Relaxed structures from a DFT study of Sn on Zn's site at the threading mixed (a+c) dislocation in ZnO (P63mc)

They can include metastable forms and reference structures, such as a clean host or a free molecule. Learned potentials proposed many of the starting structures, and made any amorphous part.

The defect in the dipole's cell (O336SnZn335, charge -2), relaxed in r2SCAN:
672
Lattice="19.4025 -19.5811 2.2742 19.1206 19.5811 -3.3933 0 0 10.4225" pbc="T T T"
O 21.906 9.3 -1.96
O 17.109 12.092 -2.023
O 23.555 12.129 -1.983
O 15.614 14.96 -1.974
O 20.349 12.103 -1.931
O 18.891 14.912 -1.828
O 22.129 14.929 -1.815
Zn 28.359 7.522 -1.736
Zn 13.819 10.268 -1.675
Zn 26.727 10.269 -1.596
O 17.659 17.713 -1.608
O 20.865 17.714 -1.604
Zn 15.465 13.044 -1.475
Zn 26.898 4.735 -1.358
Zn 25.167 7.486 -1.415
Zn 17.026 10.197 -1.437
Zn 23.518 10.262 -1.381
Zn 25.177 13.068 -1.394
Zn 18.698 7.409 -1.32
Zn 21.959 7.455 -1.281
Zn 20.281 10.225 -1.332
Zn 18.711 13.012 -1.307
Zn 21.956 13.041 -1.281
Zn 17.243 15.813 -1.19
Zn 28.888 2.036 -1.064
Zn 20.522 4.662 -1.112
Zn 23.747 4.681 -1.146
Zn 20.506 15.823 -1.127
Zn 35.718 0.906 -0.97
Zn 32.483 1.239 -0.891
Zn 25.746 1.911 -0.915
Zn 19.266 18.618 -0.891
Zn 19.36 1.904 -0.833
Zn 22.559 1.901 -0.84
Zn 27.703 -0.861 -0.553
O 32.948 4.922 -0.602
Zn 24.53 -0.894 -0.528
O 8.443 1.94 -0.519
O 11.647 1.886 -0.543
Zn 34.584 3.767 -0.428
O 7.208 4.701 -0.29
Zn 26.584 -3.684 -0.181
Zn 13.016 0.572 -0.23
O 31.695 -4.434 -0.147
O 10.544 4.619 -0.135
O 9.024 7.466 -0.091
Zn 29.864 -3.606 0.018
Zn 3.636 0.918 0.032
Zn 6.839 0.935 0.012
Zn 10.025 0.883 -0.006
O 29.868 4.85 0.038
O 10.695 10.301 0.046
Zn 28.38 -6.466 0.145
Zn 17.041 -3.732 0.154
Sn 31.51 3.596 0.224
Zn 5.576 3.732 0.246
O 12.307 7.374 0.155
O 28.273 7.56 0.226
Zn 8.828 3.714 0.301
O 13.958 4.396 0.337
O 13.872 10.291 0.321
Zn 7.36 6.535 0.432
O 26.658 10.312 0.371
Zn 31.619 -6.357 0.455
Zn 12.125 3.577 0.502
O 15.477 7.352 0.47
O 15.51 13.097 0.515
O 26.866 4.711 0.61
Zn 10.596 6.463 0.593
O 25.132 7.49 0.553
O 17.062 10.222 0.551
O 20.285 10.242 0.647
O 23.487 10.287 0.592
O 25.117 13.123 0.579
Zn 15.59 -6.552 0.707
O 12.359 -4.702 0.661
O 33.877 -1.813 0.653
Zn 29.966 6.693 0.672
O 18.727 7.399 0.666
O 21.959 7.446 0.696
O 18.722 13.053 0.677
O 21.932 13.083 0.697
O 10.75 -7.463 0.823
O 17.255 4.542 0.763
O 23.755 4.65 0.829
Zn 12.236 9.266 0.782
Zn 28.334 9.413 0.838
O 17.262 15.881 0.801
Zn 33.338 -3.711 0.857
O 28.97 1.951 0.933
O 20.543 4.621 0.873
Zn 13.83 6.318 0.923
O 20.487 15.883 0.856
Zn 14.018 -9.323 0.97
O 35.758 0.987 1.015
Zn 13.803 12.18 0.95
Zn 14.06 -3.878 1.057
O 32.609 1.128 1.131
O 22.593 1.848 1.143
O 25.792 1.859 1.069
Zn 26.79 6.604 1.097
Zn 15.404 9.253 1.059
Zn 25.125 9.356 1.141
O 19.228 18.687 1.088
O 7.59 -7.454 1.201
Zn 12.432 -6.564 1.244
O 9.295 -4.677 1.224
O 30.638 -0.747 1.158
O 16.168 1.709 1.168
O 19.384 1.829 1.153
Zn 28.49 3.836 1.176
Zn 17.08 6.464 1.242
Zn 18.659 9.289 1.243
Zn 17.071 12.091 1.199
Zn 15.565 14.93 1.239
Zn 15.584 3.62 1.342
Zn 23.588 6.542 1.326
Zn 21.909 9.325 1.275
Zn 20.332 12.1 1.3
Zn 23.561 12.133 1.255
Zn 10.821 -9.315 1.425
O 27.719 -0.932 1.424
Zn 35.494 -0.938 1.402
Zn 20.352 6.521 1.368
Zn 18.866 14.884 1.396
Zn 22.111 14.908 1.417
O 6.193 -4.629 1.478
O 11.316 -1.942 1.52
O 14.913 -1.395 1.539
O 18.128 -1.02 1.55
O 21.355 -0.959 1.487
O 24.559 -0.954 1.454
Zn 18.905 3.725 1.543
Zn 25.372 3.745 1.478
O 34.518 3.853 1.535
Zn 32.529 -0.812 1.613
Zn 22.167 3.737 1.574
Zn 17.632 17.659 1.612
Zn 20.838 17.677 1.624
Zn 9.249 -6.56 1.721
O 8.152 -1.819 1.661
O 12.967 0.589 1.727
Zn 30.632 1.195 1.723
Zn 10.95 -3.833 1.78
O 23.366 -3.75 1.777
O 26.629 -3.754 1.813
O 4.951 -1.831 1.754
Zn 27.431 0.989 1.769
Zn 34.219 1.933 1.835
O 20.151 -3.75 1.861
Zn 17.828 0.908 1.915
Zn 21.002 0.948 1.888
Zn 24.211 0.951 1.851
O 23.341 -14.887 1.964
O 21.913 -6.543 2.037
O 25.151 -6.542 2.003
O 29.951 -3.712 2.023
O 3.66 0.961 2.013
O 6.866 0.985 1.991
O 10.04 0.955 1.966
O 20.122 -14.891 2.051
O 21.893 -12.117 2.125
O 25.139 -12.106 2.084
O 23.569 -9.329 2.105
O 26.829 -9.317 2.138
O 28.418 -6.508 2.132
O 16.978 -3.871 2.115
Zn 7.815 -3.707 2.097
Zn 14.854 0.629 2.091
O 20.346 -9.336 2.225
O 18.711 -6.573 2.24
Zn 4.617 -3.718 2.235
Zn 22.971 -1.851 2.201
Zn 26.164 -1.852 2.191
Zn 29.351 -1.811 2.156
O 5.598 3.779 2.23
O 31.434 3.92 2.229
O 16.972 -14.821 2.271
O 18.691 -12.086 2.313
Zn 19.774 -1.849 2.268
Zn 13.035 -1.438 2.335
Zn 9.812 -0.966 2.346
O 8.868 3.779 2.292
Zn 19.826 -18.693 2.35
Zn 16.588 -1.96 2.366
Zn 6.572 -0.916 2.432
O 7.379 6.574 2.415
O 17.139 -9.295 2.51
O 31.682 -6.352 2.458
Zn 21.78 -4.641 2.526
Zn 24.994 -4.635 2.491
Zn 3.35 -0.936 2.481
O 12.205 3.673 2.506
Zn 21.753 -15.881 2.555
Zn 28.271 -4.59 2.611
Zn 33.122 4.755 2.606
O 10.635 6.499 2.581
O 29.861 6.6 2.629
Zn 18.57 -15.904 2.687
Zn 23.529 -13.062 2.685
O 15.514 -12.015 2.657
Zn 25.199 -10.244 2.735
Zn 23.543 -7.445 2.679
Zn 26.775 -7.425 2.712
O 15.502 -6.521 2.671
Zn 18.645 -4.673 2.715
Zn 11.727 1.745 2.675
Zn 2.061 1.852 2.741
Zn 5.269 1.884 2.707
Zn 8.483 1.876 2.712
Zn 20.32 -13.078 2.793
Zn 21.984 -10.267 2.784
Zn 28.44 -10.238 2.829
Zn 20.361 -7.464 2.806
O 12.277 9.273 2.778
O 28.263 9.36 2.804
O 13.932 -9.267 2.935
Zn 30.034 -7.376 2.906
O 13.856 -3.646 2.919
O 33.406 -3.597 2.87
Zn 7.23 4.673 2.935
O 13.884 6.317 2.926
Zn 18.789 -10.248 2.987
Zn 31.594 -4.435 3.04
O 13.859 12.182 2.95
Zn 17.148 -13.03 3.055
O 12.31 -11.982 3.139
Zn 17.182 -7.434 3.113
O 28.403 3.726 3.138
Zn 10.531 4.579 3.076
O 26.713 6.528 3.067
Zn 9.005 7.464 3.128
O 15.447 9.238 3.055
O 25.087 9.321 3.112
O 12.337 -6.479 3.212
Zn 15.514 -4.631 3.215
O 17.119 6.426 3.231
O 18.682 9.273 3.227
O 17.104 12.101 3.19
O 23.554 12.13 3.228
O 15.599 14.988 3.242
Zn 15.616 -10.189 3.346
O 15.651 3.54 3.349
Zn 30.068 4.767 3.305
O 20.353 6.478 3.349
O 23.553 6.485 3.301
O 21.904 9.301 3.251
Zn 10.656 10.312 3.26
O 20.347 12.106 3.281
O 10.726 -9.243 3.392
O 35.452 -0.863 3.385
Zn 12.245 7.366 3.364
O 18.887 14.918 3.384
O 22.127 14.931 3.396
Zn 14.007 -12.874 3.542
O 18.919 3.657 3.533
O 25.316 3.66 3.453
Zn 13.846 4.398 3.519
Zn 28.353 7.528 3.466
Zn 13.819 10.274 3.536
Zn 14.016 -7.425 3.582
O 32.413 -0.676 3.572
O 22.142 3.666 3.556
Zn 26.725 10.272 3.617
O 17.65 17.727 3.598
O 20.861 17.718 3.607
O 9.158 -6.485 3.688
O 10.806 -3.698 3.742
O 30.598 1.277 3.683
Zn 15.416 7.345 3.683
Zn 15.461 13.064 3.733
Zn 12.413 -10.149 3.8
O 24.153 0.868 3.834
O 27.366 0.905 3.756
O 34.201 2.077 3.812
Zn 25.165 7.489 3.797
Zn 17.024 10.204 3.774
Zn 23.516 10.264 3.83
Zn 25.176 13.07 3.818
Zn 12.527 -4.645 3.915
Zn 33.842 -1.903 3.904
O 17.789 0.834 3.891
O 20.96 0.869 3.868
Zn 26.909 4.747 3.857
Zn 18.698 7.412 3.891
Zn 21.958 7.455 3.93
Zn 20.279 10.227 3.879
Zn 18.71 13.016 3.905
Zn 21.955 13.043 3.931
Zn 17.216 4.597 3.972
Zn 17.241 15.824 4.021
Zn 10.843 -7.412 4.072
O 7.725 -3.627 4.069
O 29.279 -1.916 4.141
O 14.775 0.575 4.051
Zn 28.906 2.087 4.139
Zn 20.525 4.663 4.099
Zn 23.753 4.681 4.065
Zn 20.505 15.826 4.084
O 4.564 -3.654 4.212
O 19.723 -1.927 4.246
O 22.923 -1.922 4.181
O 26.123 -1.924 4.171
Zn 32.523 1.233 4.222
O 19.848 -18.64 4.333
O 16.59 -2.091 4.343
O 12.948 -1.308 4.297
O 9.72 -0.876 4.332
Zn 35.723 0.894 4.252
Zn 25.759 1.914 4.298
Zn 19.263 18.62 4.322
Zn 7.628 -7.44 4.447
O 6.499 -0.842 4.412
Zn 30.653 -0.612 4.443
Zn 16.156 1.853 4.379
Zn 19.362 1.904 4.378
Zn 22.564 1.902 4.372
O 21.762 -15.834 4.535
Zn 9.325 -4.701 4.473
O 21.717 -4.688 4.501
O 24.964 -4.673 4.474
O 3.298 -0.871 4.46
O 28.282 -4.623 4.607
O 32.916 4.797 4.572
O 18.559 -15.839 4.663
O 23.529 -13.025 4.663
O 25.199 -10.225 4.715
O 23.516 -7.454 4.655
O 26.787 -7.427 4.698
O 18.545 -4.74 4.681
Zn 6.187 -4.648 4.719
Zn 21.334 -0.887 4.716
Zn 24.528 -0.891 4.686
Zn 27.692 -0.842 4.662
O 2.008 1.909 4.72
O 5.222 1.938 4.686
O 8.442 1.941 4.692
O 11.646 1.887 4.669
O 20.299 -13.04 4.767
O 21.955 -10.251 4.758
O 28.467 -10.22 4.818
O 20.295 -7.481 4.776
Zn 11.239 -2.06 4.762
Zn 14.885 -1.302 4.764
Zn 18.113 -0.906 4.773
Zn 34.575 3.74 4.804
O 30.085 -7.373 4.907
Zn 8.116 -1.867 4.892
O 7.207 4.701 4.921
O 17.102 -13.002 5.023
O 18.73 -10.242 4.956
Zn 23.344 -3.685 5.004
Zn 26.584 -3.675 5.032
Zn 4.921 -1.866 4.985
Zn 13.014 0.573 4.979
Zn 18.269 -17.743 5.106
O 17.08 -7.475 5.079
O 31.698 -4.421 5.068
Zn 20.151 -3.668 5.095
O 10.543 4.62 5.076
O 9.023 7.467 5.12
Zn 23.384 -14.917 5.198
Zn 25.137 -6.489 5.234
O 15.346 -4.738 5.172
Zn 29.867 -3.589 5.222
Zn 3.635 0.918 5.244
Zn 6.838 0.936 5.223
Zn 10.023 0.884 5.205
Zn 20.19 -14.932 5.291
Zn 25.152 -12.104 5.316
O 15.53 -10.217 5.311
Zn 23.582 -9.3 5.34
Zn 21.921 -6.488 5.274
O 29.901 4.78 5.27
O 10.695 10.303 5.257
Zn 21.936 -12.12 5.364
Zn 26.816 -9.291 5.365
Zn 28.382 -6.457 5.358
Zn 17.04 -3.73 5.366
O 12.307 7.374 5.367
O 28.269 7.55 5.431
Zn 17.066 -14.898 5.514
O 13.933 -12.938 5.495
Zn 20.387 -9.312 5.467
O 13.904 -7.482 5.544
Zn 18.749 -6.516 5.487
Zn 5.575 3.733 5.457
Zn 8.827 3.715 5.512
O 13.958 4.395 5.549
O 13.872 10.292 5.532
Zn 18.766 -12.106 5.554
Zn 7.36 6.536 5.643
O 26.663 10.307 5.584
Zn 31.621 -6.346 5.665
Zn 12.125 3.577 5.713
Zn 31.61 3.998 5.698
O 15.477 7.352 5.682
O 15.51 13.097 5.722
O 12.324 -10.213 5.763
Zn 17.209 -9.303 5.758
O 26.875 4.712 5.825
Zn 10.595 6.464 5.804
Zn 29.949 6.653 5.839
O 25.132 7.489 5.766
O 17.062 10.222 5.762
O 23.488 10.286 5.803
O 25.119 13.121 5.79
Zn 15.631 -12.066 5.921
Zn 15.587 -6.541 5.918
O 12.37 -4.689 5.876
O 33.851 -1.746 5.897
O 18.727 7.399 5.877
O 21.96 7.446 5.907
O 20.286 10.242 5.859
O 18.723 13.053 5.888
O 21.933 13.083 5.908
O 10.752 -7.455 6.035
O 17.255 4.54 5.974
O 23.758 4.648 6.04
Zn 12.235 9.267 5.993
Zn 28.338 9.402 6.048
O 17.265 15.883 6.011
Zn 33.327 -3.666 6.08
O 28.96 1.956 6.118
O 20.545 4.619 6.084
Zn 13.83 6.318 6.134
O 20.489 15.883 6.067
Zn 14.02 -9.318 6.181
O 35.715 1.012 6.239
O 32.524 1.357 6.206
Zn 13.802 12.182 6.159
Zn 14.066 -3.844 6.277
O 25.797 1.855 6.281
Zn 26.787 6.601 6.313
Zn 15.404 9.254 6.269
O 19.234 18.687 6.3
Zn 12.43 -12.054 6.395
O 7.589 -7.45 6.412
O 9.295 -4.674 6.435
O 30.633 -0.652 6.386
O 16.168 1.704 6.38
O 19.385 1.827 6.364
O 22.595 1.846 6.355
Zn 28.508 3.827 6.369
Zn 25.126 9.356 6.352
Zn 17.07 12.091 6.409
Zn 15.569 14.929 6.448
Zn 12.435 -6.553 6.454
Zn 17.08 6.463 6.452
Zn 23.587 6.54 6.537
Zn 18.659 9.289 6.454
Zn 21.91 9.324 6.486
Zn 20.332 12.1 6.511
Zn 23.561 12.133 6.467
Zn 10.82 -9.306 6.639
O 27.718 -0.93 6.636
Zn 35.5 -0.921 6.627
Zn 15.584 3.617 6.554
Zn 20.352 6.52 6.579
Zn 18.867 14.883 6.607
Zn 22.111 14.907 6.628
O 6.192 -4.627 6.69
O 11.312 -1.938 6.731
O 14.903 -1.417 6.745
O 21.353 -0.961 6.699
O 24.56 -0.956 6.667
Zn 25.379 3.741 6.686
O 18.124 -1.025 6.762
Zn 32.516 -0.654 6.782
Zn 18.906 3.724 6.754
Zn 22.17 3.735 6.784
O 34.504 3.883 6.768
Zn 17.641 17.657 6.831
Zn 20.841 17.676 6.837
Zn 9.248 -6.557 6.933
O 8.15 -1.817 6.872
O 12.969 0.588 6.937
Zn 30.65 1.379 6.943
Zn 10.95 -3.83 6.989
O 23.365 -3.751 6.989
O 26.629 -3.753 7.024
O 4.949 -1.83 6.965
Zn 27.447 0.993 6.981
O 18.208 -17.673 7.084
O 20.148 -3.754 7.073
Zn 17.829 0.906 7.127
Zn 21.003 0.947 7.099
Zn 24.216 0.95 7.062
Zn 34.166 1.967 7.057
O 23.339 -14.887 7.175
O 21.911 -6.545 7.248
O 25.151 -6.541 7.214
O 29.957 -3.688 7.224
O 3.654 0.963 7.225
O 6.864 0.986 7.202
O 10.04 0.956 7.178
O 20.118 -14.893 7.263
O 21.891 -12.118 7.337
O 25.138 -12.104 7.296
O 23.568 -9.329 7.316
O 26.829 -9.313 7.349
O 28.421 -6.497 7.345
O 16.976 -3.877 7.327
Zn 7.815 -3.706 7.309
Zn 14.854 0.622 7.301
O 20.343 -9.34 7.436
Zn 4.616 -3.717 7.446
Zn 22.971 -1.852 7.413
Zn 26.168 -1.85 7.406
Zn 29.377 -1.771 7.354
O 5.596 3.779 7.442
O 16.956 -14.834 7.482
O 18.687 -12.092 7.522
O 18.707 -6.58 7.452
Zn 19.772 -1.852 7.479
Zn 13.026 -1.43 7.55
O 8.867 3.779 7.503
Zn 19.827 -18.696 7.564
Zn 16.584 -1.966 7.579
Zn 9.809 -0.965 7.559
Zn 6.57 -0.915 7.643
O 31.406 3.76 7.552
O 7.378 6.573 7.626
O 17.13 -9.31 7.724
O 31.681 -6.349 7.668
Zn 21.779 -4.642 7.737
Zn 24.996 -4.633 7.701
Zn 3.347 -0.935 7.692
O 12.204 3.673 7.717
Zn 21.751 -15.881 7.767
Zn 28.282 -4.572 7.82
O 10.634 6.498 7.792
O 29.857 6.598 7.81
Zn 18.563 -15.906 7.895
Zn 23.529 -13.061 7.897
O 15.507 -12.047 7.884
Zn 25.2 -10.242 7.946
Zn 23.543 -7.445 7.89
Zn 26.779 -7.419 7.922
O 15.501 -6.533 7.882
Zn 18.644 -4.679 7.927
Zn 11.727 1.745 7.886
Zn 5.266 1.884 7.918
Zn 8.481 1.876 7.924
Zn 33.08 4.728 7.853
Zn 20.319 -13.08 8.005
Zn 21.983 -10.268 7.996
Zn 28.44 -10.237 8.04
Zn 20.36 -7.467 8.018
Zn 2.052 1.853 7.952
O 12.276 9.269 7.989
O 28.265 9.351 8.015
O 13.929 -9.283 8.147
Zn 30.033 -7.374 8.116
O 13.858 -3.654 8.145
O 33.406 -3.597 8.084
Zn 7.228 4.672 8.147
O 13.884 6.316 8.137
Zn 18.787 -10.254 8.198
Zn 31.591 -4.432 8.246
O 13.859 12.175 8.16
Zn 17.154 -13.048 8.271
Zn 17.179 -7.447 8.323
Zn 10.53 4.578 8.287
O 26.719 6.522 8.284
Zn 9.004 7.462 8.339
O 15.448 9.235 8.265
O 25.089 9.318 8.323
O 12.323 -12.018 8.357
O 12.337 -6.488 8.423
Zn 15.513 -4.645 8.426
O 28.377 3.686 8.354
Zn 29.998 4.776 8.447
O 17.119 6.424 8.442
O 18.684 9.27 8.438
O 23.553 6.484 8.512
Zn 10.655 10.307 8.472
Zn 15.607 -10.213 8.56
O 10.735 -9.259 8.606
O 35.474 -0.858 8.6
O 15.65 3.538 8.56
O 20.354 6.477 8.56
Zn 12.245 7.363 8.575
Zn 14.004 -12.966 8.71
O 32.47 -0.615 8.747
O 18.917 3.656 8.744
O 25.304 3.655 8.662
Zn 13.845 4.397 8.73
Zn 14.014 -7.44 8.792
O 22.138 3.664 8.766
O 9.162 -6.491 8.9
O 30.52 1.15 8.875
Zn 15.416 7.342 8.894
Zn 12.417 -10.181 9.012
O 10.805 -3.699 8.951
O 24.142 0.862 9.044
O 27.338 0.884 8.972
O 34.181 2.082 9.035
Zn 12.521 -4.654 9.122
Zn 33.851 -1.896 9.083
O 17.788 0.832 9.103
O 20.956 0.868 9.079
Zn 17.215 4.596 9.183
Zn 10.845 -7.425 9.281
O 7.727 -3.629 9.28
O 29.277 -1.949 9.344
O 14.776 0.57 9.26
O 4.565 -3.655 9.423
O 22.923 -1.924 9.393
O 26.123 -1.932 9.386
O 19.833 -18.634 9.547
O 19.723 -1.929 9.457
O 12.947 -1.308 9.511
O 9.721 -0.877 9.544
O 16.59 -2.093 9.555
O 6.501 -0.843 9.623
Zn 30.693 -0.688 9.613
Zn 16.154 1.851 9.59
O 21.758 -15.833 9.746
Zn 7.631 -7.443 9.658
Zn 9.327 -4.705 9.684
O 21.716 -4.69 9.712
O 24.961 -4.678 9.685
O 3.301 -0.871 9.671
O 28.279 -4.634 9.818
O 18.552 -15.834 9.871
O 23.527 -13.026 9.874
O 25.198 -10.227 9.926
O 23.514 -7.457 9.866
O 26.784 -7.432 9.908
O 18.546 -4.743 9.893
Zn 6.188 -4.649 9.93
Zn 21.333 -0.888 9.926
O 2.009 1.91 9.93
O 5.224 1.938 9.897
O 20.295 -13.04 9.978
O 21.954 -10.252 9.969
O 28.466 -10.223 10.029
O 20.295 -7.482 9.987
Zn 11.239 -2.064 9.975
Zn 14.884 -1.306 9.981
Zn 18.112 -0.907 9.984
O 30.084 -7.379 10.117
Zn 8.117 -1.869 10.104
O 17.099 -12.996 10.237
O 18.731 -10.243 10.167
Zn 23.343 -3.687 10.215
Zn 4.923 -1.867 10.197
Zn 18.25 -17.737 10.315
O 17.082 -7.483 10.289
Zn 20.151 -3.669 10.306
Zn 23.382 -14.918 10.409
Zn 25.136 -6.493 10.445
O 15.353 -4.749 10.383
Zn 20.185 -14.932 10.501
Zn 25.15 -12.106 10.527
O 15.523 -10.229 10.523
Zn 21.921 -6.489 10.485
Zn 21.933 -12.121 10.575
Zn 23.581 -9.302 10.551
Zn 26.815 -9.294 10.576
Zn 17.064 -14.89 10.727
O 13.905 -12.981 10.674
Zn 20.386 -9.313 10.678
Zn 18.748 -6.52 10.697
Zn 18.762 -12.105 10.769
O 13.905 -7.487 10.755
O 12.327 -10.224 10.976
Zn 17.203 -9.314 10.967
Zn 15.597 -12.088 11.116
Zn 12.43 -12.068 11.6
O 18.209 -17.666 12.291
